{"compound": "Ac6MnGe2S14", "space_group": "P3", "method": "r²SCAN+rVV10", "magnetization [T]": 0.10}